First-principles data

FeCoPtNi [Pmmm] (-1.2% biaxial strain in the (010) plane) was studied in PET-OMat-S (machine-learned potential), where its strain-induced change in total energy equals 2.712 meV per atom and its mean in-plane stress σ_∥ (positive = tensile) equals -2.950 GPa.

Within DFT (PBE), monoclinic ordered IrNiGe0.5Si1.5 [Pm, monoclinic] is found to have a density of states N(E) averaged over approximately E_F ± 0.2 eV of 0.267 states/eV per atom.